We ran scalar-relativistic r²SCAN on a free pair of neutral sodium and potassium atoms (lowest electronic state found, classical scattering, repulsive part of the potential, Na projectile on a stationary K target, lab-frame energy) (remark: not checked against measurements) and found that its nuclear stopping cross section per target atom at a projectile energy of 159 eV is 217 eV Å², its nuclear stopping cross section per target atom at a projectile energy of 476 eV is 330 eV Å², its nuclear stopping cross section per target atom at a projectile energy of 1588 eV is 505 eV Å² and its nuclear stopping cross section per target atom at a projectile energy of 4764 eV is 616 eV Å².
We ran r²SCAN on HSE06 geometries on Cu on Ti's site in rutile TiO2 [P42/mnm] (charge 0, spin 3/2, about C1 symmetry, nucleus: Ti with 6 O at 1.81 to 2.14 Å, 3.06 Å from the atom with the most spin) (remark: hardly checked against measurements for such a metal; a lower, rearranged state exists; in a test radical the isotropic part was over 25% off the all-electron value) and found that its A_iso(⁴⁷Ti) is 1.71 MHz and its ⁴⁷Ti anisotropic hyperfine coupling b (A∥ = a + 2b) is -0.14 MHz.
We ran optB88-vdW//rev-vdW-DF2 on N(CH3)2* + N2H4* → HN(CH3)2* + NH2NH* on TiN(100) (N/Ti termination) (remark: the same calculation in rev-vdW-DF2 missed its lab check; a lower minimum lies just before the saddle; the top lies below the separated reactants or products) and found that its Ea relative to separately adsorbed reactants is -0.38 eV.
When an O atom (bonded to 3 Ga; 3.77 Å from the defect) at interstitial H (charge -1; as a hydroxyl; nearest metals Ga at 2.5 Å, Ga at 2.5 Å, Zn at 2.6 Å, Zn at 2.7 Å and Ga at 3.1 Å) in amorphous oxide of Ga and Zn in the atomic ratio 2:1 is calculated with r²SCAN (remark: not checked against measurements; a learned potential made the glass; metals trap two of the electrons, and in HSE06 such forms are almost never as stable as charge +1; includes a lasting rearrangement of the glass; without the cell's charged background, about 0.2 eV higher per unit of positive charge; with the core hole its sign may differ), the O 1s BE shift (initial state only) vs. mean O BE of the defect-free film is 0.14 eV and the initial-state O 1s core-level binding energy shift relative to the same atom in the defect-free structure is -0.08 eV.
Experiment gives Ir (phase not stated) a work function of 5.4 eV (value at 0 K, vacuum thermionic emission). When the (465) surface of Ir [Fm-3m] (unreconstructed, vicinal to (111)) is calculated with LDA on rescaled PBEsol geometries (remark: not checked against measurements), the E_vac − EF is 5.65 eV.
When the gas-phase reaction Ru(cyclo[CHCHCHCHN])(EtCp) + SiH(NH2)3 → RuH(EtCp) + Si(NH2)3(cyclo[NCHCHCHCH]) (second reactant: a molecular model of a hydride on nitride; surface modeled: silicon nitride) is calculated with ωB97M-V//ωB97X-D3(BJ) (remark: another of the model's groups binds in the highest saddle, which may lie too low), the Eckart-barrier tunneling enhancement factor at the highest saddle point at 100 °C is 1, the Eckart-barrier tunneling enhancement factor at the highest saddle point at 200 °C is 1, the Eckart-barrier tunneling enhancement factor at the highest saddle point at 300 °C is 1 and the Eckart-barrier tunneling enhancement factor at the highest saddle point at 400 °C is 1.
When gaseous BCl2(SMe)⁻ (doublet, anion of: dichloro(methanethiolato)borane) is calculated with ωB97X-D3(BJ), the B–Cl distance (center to ligand) is 1.856 Å, the B–S interatomic distance is 1.843 Å, the ∠Cl–B–Cl is 111 deg and the θ_Cl-B-S is 116 deg.
When half-Heusler MgAuSn (after r2SCAN structural relaxation) is calculated with HSE06 + Boltzmann transport with a constant mean free path (remark: the same calculation in r2SCAN missed its lab check), the nH(295 K) from the magnitude of the mean Hall coefficient is 2.80 ×10²² cm⁻³ and the 295 K Hall mobility per nm of MFP is 1.87 cm²/(V s).
We ran one-shot HSE06 on r²SCAN+rVV10 orbitals and geometries on a free-standing wurtzite (P6_3mc) GaN(10-10) slab with 7 cation layers (bare surfaces) (remark: not checked against measurements; the k-mesh can miss a band edge) and found that its electron affinity from the bulk CBM, averaged over both surfaces is 3.44 eV.
When an O atom (bonded to 3 In and 1 Ga at 2.12 to 2.29 Å) in a-InGaZnO (In:Ga:Zn = 4:2:3) (melt-quench model no. 3, without defects) is calculated with r²SCAN with semicore states (remark: such values missed their lab check; a learned potential made the glass), the ¹⁷O quadrupole coupling constant (C_Q) is 2.17 MHz.
We ran LC-ωPBE-D3(BJ)/SMD//B3LYP-D4 on Si-H cleavage by OH⁻(aq) in Si(SiH3)(OH)2-H (cluster model for Si) (microsolvated by 3 extra waters, 1 mol/L etchant, associative route) (remark: this method missed its lab check) and found that its ΔGPC relative to isolated reactants (T = 25 °C) is -93.0 kJ mol⁻¹.
We ran HSE on carbon at the nitrogen position (C_N) in cubic boron nitride (most stable configuration of each charge state) (remark: not checked against measurements) and found that its relaxation volume of the defect with charge -1, electron chemical potential at the VBM is 2.1 Å³, its V_rel (q = -1, EF = CBM) is 1.6 Å³, its rate of change of the formation energy with equibiaxial tensile strain in (001), charge -1, Fermi level at the top of the valence band is -84 meV/% and its strain derivative of the defect formation energy under uniaxial tension along [110], charge state -1, Fermi level at the VBM is -43 meV/%.
We ran harmonic transition-state theory on rev-vdW-DF2 on Cl transfer to the surface, SiCl3OC(CH3)(CHC(CH3)(O))* → SiCl2OC(CH3)(CHC(CH3)(O))* + Cl*, on Si-terminated CoSi2(111) (remark: this method missed its lab check on barriers; a lower, chelated state may have been missed) and found that its log10 of the forward rate coefficient in s⁻¹ at 200 °C is 1.8, its log10 of the forward rate coefficient in s⁻¹ at 300 °C is 3.7 and its log10 of the forward rate coefficient in s⁻¹ at 400 °C is 5.0.
We ran ωB97M-V/SMD//B3LYP-D4 on the second transition state in the aqueous cleavage of the In-O bond of In(OH)2(H2O)-OGa(OH)2(H2O) (a cluster model of an oxide of In, Ga, Zn or Sn, such as IGZO or ITO) by HF2⁻ (3 further explicit waters, etchant at 1 mol/L, a path on which the metal first binds the new group; at this point: In-F forms) and found that its Wiberg bond order (WBO) of the indium–oxygen bond to the leaving group is 0.37, its IAO charge on the central In atom is 1.60 e, its partial charge on the leaving oxygen from intrinsic atomic orbital analysis is -0.88 e and its In-F WBO (bond being formed) is 0.07.
We ran scalar-relativistic ωB97M-V on an isolated pair of neutral Fe and Rb atoms (lowest electronic state found, relative to the separate atoms) (remark: not checked against measurements) and found that its interaction energy at a separation of 0.6 Å is 885.0 eV, its interaction energy at a separation of 0.7 Å is 520.6 eV, its interaction energy at a separation of 0.8 Å is 304.4 eV, its interaction energy at a separation of 0.9 Å is 180.5 eV, its interaction energy at a separation of 1 Å is 112.1 eV and its interaction energy at a separation of 1.1 Å is 70.91 eV.
When an O atom (neighbours In at 2.03 Å (which has 5 O), In at 2.10 Å (6 O), In at 2.12 Å (6 O)) in amorphous In-Ga-Zn oxide (In:Ga:Zn = 2:1:1) (defect-free, quenched sample 6) is calculated with LAK ΔSCF on r²SCAN geometries (remark: not checked against measurements; a learned potential made the glass), the O 1s binding energy relative to the average for oxygen in the defect-free film is -0.59 eV.
We ran HSE on the tungsten interstitial (W_i) in baddeleyite-type hafnium oxide (charge -3, spin 1/2, about C1 symmetry, nucleus: Hf with 7 O at 2.06 to 2.35 Å and 1 W at 2.73 Å, 2.73 Å from the atom with the most spin) (remark: this charge is never the stable one) and found that its integrated spin magnetization in the atom's Voronoi volume is 0.034 electrons, its local s-channel spin population (PAW-sphere projection) is 0.001 electrons, its p-orbital spin population in the atom's PAW sphere is 0.001 electrons and its Nd↑ − Nd↓ in the atom's PAW sphere is 0.019 electrons.
When platinum at the silicon position (Pt_Si) in α-quartz silica [P3_221] (charge +1, spin 1/2, about C2 symmetry, nucleus: O with 1 Si at 1.68 Å and 1 Pt at 1.88 Å, 1.88 Å from the atom with the most spin, mean of 2 alike) is calculated with r²SCAN on HSE06 geometries (remark: the ground state is unsure; in a test radical the isotropic part was over 25% off the all-electron value), the a_iso(¹⁷O) is -21.9 MHz and the b(¹⁷O) in A∥ = a + 2b is -36.9 MHz.
When LuPtIn [P-62m] (r2SCAN structure) is calculated with HSE, the resistivity–mean free path product for transport along a, constant-λ approximation is 22.3 ×10⁻¹⁶ Ω m², the ρ₀λ product along c (constant mean free path approximation) is 8.96 ×10⁻¹⁶ Ω m² and the ρ·λ (constant-MFP model, with ρ taken as 3/Tr σ) is 14.9 ×10⁻¹⁶ Ω m².
We ran HSE06 on r²SCAN geometries on an O atom (bonded to 1 In, 1 Ga and 1 Zn; 3.84 Å from the defect) at an O vacancy holding two H (charge +2; as one H on metal and a hydroxyl; the missing O was bonded to 1 In, 1 Ga and 1 Zn; nearest metals In at 2.0 Å, Ga at 2.0 Å, Zn at 2.5 Å, Zn at 2.9 Å and Ga at 2.9 Å) in InGaZnO4 (amorphous, quench rate = 3 K/ps) (remark: such values missed their lab check; a learned potential made the glass) and found that its ¹⁷O quadrupole coupling constant (C_Q) is 4.23 MHz.
We ran ωB97M-V//ωB97X-D3(BJ) on gaseous ScMe(OH) (name: hydroxo(methyl)scandium) (remark: not checked against measurements) and found that its adiabatic ionization energy is 5.98 eV.
When the bound O–vacancy pair, with the vacancy on the Ta site, in TaN (tantalum nitride) [P-62m] (lowest in energy of the symmetry-distinct Ta sites) is calculated with PBEsol on rescaled r²SCAN geometries (remark: not checked against measurements), the log10 of the vacancy concentration per host atom required to trap 50% of the O at 100 °C is -4.4, the log10 of the vacancy concentration per host atom required to trap 50% of the O at 400 °C is -2.8 and the log10 of the vacancy concentration per host atom required to trap 50% of the O at 800 °C is -2.1.
When the H2SO4-assisted Si-O hydrolysis step in aqueous etching of SiO2 (modeled by the SiF3-OSi(OH)3 cluster) (microsolvated by 3 additional H2O, c(preassociated etchant) = 1 mol/L, associative path) is calculated with r²SCAN-D4/SMD//B3LYP-D4 (remark: this method missed its lab check; the change with temperature is unreliable), the log10 of the Eyring rate constant per bond (s⁻¹) at 80 °C and 1 M preassociated etchant is 4.6 and the log10 of the Eyring rate constant per bond (s⁻¹) at 160 °C and 1 M preassociated etchant is 4.2.
We ran one-shot HSE06 on r²SCAN+rVV10 orbitals and geometries on a free-standing Hf0.5Zr0.5O2 slab (parent phase: monoclinic P21/c, orientation: (001), cation layers: 6) (layered Hf/Zr ordering, 4 adsorbed H2O per face, 27 Å² surface cell) (remark: not checked against measurements; some molecules are loosely bound and turn easily; sensitive to the arrangement of H; the k-mesh can miss a band edge) and found that its depth of the bulk conduction band minimum below the higher of the two surface vacuum levels is 1.99 eV and its electron affinity (EA) based on the bulk conduction band edge, on the side where the vacuum level is lower is 0.56 eV.
We ran HISS on interstitial H near the HfO2/Si(001) interface (0.9 Å into the Si from interface 1, the upper (001) face of Si against HfO2, bonded to 1 O at charge +1, bonded to 1 Si at charge -1) (remark: one site in one model; one charge is only metastable; its depth differs with its charge; the same calculation in HSE06 missed its lab check) and found that its +1/0 CTL with respect to the VBM of Si is 1.85 eV.
We ran rev-vdW-DF2 on CH4 adsorbed on Co/Si-terminated CoSi(100) and found that its ΔZPVE on adsorption is 0.02 eV, its q_Bader(ads) is 0.00 e, its ΔWF on adsorption, 1.17 nm² per adsorbate is -0.26 eV and its highest harmonic vibrational frequency of the adsorbate is 3081 cm^-1.
We ran harmonic transition-state theory on r²SCAN+rVV10//rev-vdW-DF2 on the reaction AlH3(N(CH3)3)* → AlH3* + N(CH3)3* on Al/Ni-terminated NiAl(110) precovered with 8.5 CO per nm² (0.94 nm² of surface per periodic cell) (remark: the same calculation in rev-vdW-DF2 missed its lab check on clean surfaces' barriers; only an estimate, as no saddle converged; may be too fast, as any rise to the separated fragments isn't counted) and found that its log10 of the forward rate coefficient in s⁻¹ at 200 °C is -0.2, its log10 of the forward rate coefficient in s⁻¹ at 300 °C is 2.4, its log10 of the forward rate coefficient in s⁻¹ at 400 °C is 4.2 and its log10 of the reactive sticking coefficient at 300 °C, neglecting site blocking by the layer is -7.9.
When cobalt at the gallium position (Co_Ga) in ordered Ga0.125Al0.875N [Cm] (ordered phase of the alloy) is calculated with r²SCAN (remark: this charge state isn't settled), the net atomic charge of Co from Bader analysis, defect charge state +1 is 1.46 e.
We ran optB88-vdW//r²SCAN+rVV10 on the reaction Ru(dmbd)(CO)3 → Ru(dmbd)(CO)2* + CO (Ru(dmbd)(CO)3 = tricarbonyl(2,3-dimethylbutadiene)ruthenium) on (0001) surface of wurtzite CoO bearing 5.7 bridging OH groups per square nanometre, representing cobalt native oxide (cell footprint 1.40 nm²) (remark: r2SCAN+rVV10 missed its lab check on barriers; a lower path may exist; this method nearly closes the oxide's gap) and found that its ΔE‡ (from the adsorbed state) is 1.03 eV and its transition-state energy relative to the separated reactants is 0.27 eV.
When the dissociation of adsorbed MoBr4 into adsorbed MoBr3 and Br on Mo/Si-terminated tetragonal MoSi2(110) is calculated with harmonic transition-state theory on RPBE//rev-vdW-DF2, the log10 of the forward rate coefficient in s⁻¹ at 200 °C is 8.6, the log10 of the forward rate coefficient in s⁻¹ at 300 °C is 9.3, the log10 of the forward rate coefficient in s⁻¹ at 400 °C is 9.9, the log10 kb (s⁻¹ per site, unit coverages) at 300 °C is 10.3 and the log10 of the fraction of gas-phase collisions with the surface that lead to reaction at 300 °C is 0.0.
We ran RPBE//rev-vdW-DF2 on the reaction Ni(tmeda)Cl2* → NiCl2* + tmeda* on Si-terminated NiSi2(111) (tmeda: tetramethylethylenediamine) (remark: this method puts whole depositions too far uphill; may be bound too weakly, as this method favours another spin) and found that its reaction energy for separately adsorbed reactants and products is -0.48 eV.
When the reaction Al(CH3)3Cl* + MoO2Cl* → Al(CH3)2Cl* + MoO2(CH3)Cl* on Mo(321) is calculated with rev-vdW-DF2 (remark: this method missed its lab check; close to its periodic image, so may depend on the cell's size; the barrier may be far too high, as the path may not begin at the reactant's lowest pose; only an estimate, as no saddle converged), the Ea relative to separately adsorbed reactants is 0.21 eV.